Formula & Case & Theory & Remark & Work function φ [eV] \\
\hline
S$_{2}$V & two-dimensional crystal, +3% uniaxial strain in its plane, at right angles to a shortest lattice vector & DFT-PBEsol & - & 5.50 \\
S$_{2}$Ta & two-dimensional crystal, on the lattice of TaSe2 & DFT-PBE & - & 5.11 \\
NbWS2Se2 & sheet & DFT (LDA) & doubtful & 5.64 \\
ordered TiS$_{0.5}$Se$_{1.5}$ & two-dimensional crystal & DFT-PBEsol & doubtful & 5.37 \\
TaTe$_{2}$ & two-dimensional crystal & DFT-PBEsol & - & 4.51 \\
NbSe$_{4}$W & two-dimensional crystal, +1.5% biaxial strain in its plane & DFT-r2SCAN & - & 5.54 \\
PtS$_{4}$Ta & two-dimensional crystal, +4.5% biaxial strain in its plane & DFT-PBE & - & 5.41 \\
HfMoS$_{4}$ & two-dimensional crystal, +0.75% biaxial strain in its plane & revTPSS & - & 6.23 \\
GeSe2 & sheet, +0.8% biaxial strain in its plane & DFT-PBEsol & - & 5.79 \\
NbTe$_{4}$W & two-dimensional crystal, +3% uniaxial strain in its plane, at right angles to a shortest lattice vector, other dimensions held & DFT-PBE & - & 4.92 \\
ClNbPPb & two-dimensional crystal & RPBE & doubtful & 3.78 \\
SnTe$_{2}$ & two-dimensional crystal & DFT-PBEsol & doubtful & 5.10 \\